Calculated properties

According to DFT-LDA, a 2D sheet of InSSbTe2 (R3m) (2 layers thick) (remark: doubtful) has a work function Φ of 5.8 eV.
According to r2SCAN+rVV10, a 2D sheet of Se4SnV (C2/m) (2 layers thick) (remark: doubtful) has a work function Φ of 5.8 eV.
According to GGA-PBEsol, the Ag2Al4PdZn (010) surface (Amm2) (4.5 Å slab) has a work function Φ of 4.4 eV.
According to GGA-PBEsol, the R8 Ge (11-20) surface (R-3) (H-terminated 17.3 Å slab) has a work function Φ of 4.1 eV.
According to r2SCAN+D3(BJ), a 2D sheet of PdSe6Ta2 (C2/m) (2 layers thick) has a work function Φ of 5.2 eV.
At the DFT-LDA level, the Mo3Te3Tl (10-10) surface (P63/m) (8.4 Å slab) shows a work function Φ of 3.8 eV.
At the GGA-PBE level, a thin (11-20)-oriented layer of NTa (approximately 7 Å thick, with Mo on the outermost Ta sites) shows a work function Φ of 4.5 eV.
Measurements on CNb (Fm-3m) find a work function of 4.02 eV (298 K). At the GGA-PBE level, the cubic CNb (001) surface (4.5 Å slab) shows a work function Φ of 3.3 eV.
According to PBE+D3(BJ), a 2D sheet of Hf2Se3Te (Cm) (number of layers: 1) (remark: doubtful) has a work function Φ of 4.8 eV.
According to GGA-PBEsol, the (110) surface of PbSi5 (C2/m) (11.6 Å film) has a work function Φ of 5.0 eV.
According to PBE+rVV10L, the CGeSi2 (11-20) surface (R3m) (10.0 Å slab) has a work function Φ of 4.5 eV.
According to GGA-PBEsol, a thin (110)-oriented layer of AlCo2Ga (thickness ≈ 8 Å) has a work function Φ of 5.0 eV.